Sb₆S₄Te₅ [Cm, No. 8], two-dimensional (2D) nanosheet, 1 layer
functional: rVV10
remark: doubtful
E_vac − E_CBM: 4.61 eV